Computed values

Formula  Space group  System  Functional  Result
rock salt HgTe  Fm-3m  -  PBE  near-Fermi-level density of states (DOS, window half-width ≈ 0.2 eV) 0.609 states/eV per atom; average electron speed at the Fermi level 7.544 10⁵ m/s
monoclinic Ge₄NiPt₂Zr  Pm  -2% uniaxial strain along [010]  r²SCAN  near-Fermi-level density of states (DOS, window half-width ≈ 0.2 eV) 0.450 states/eV per atom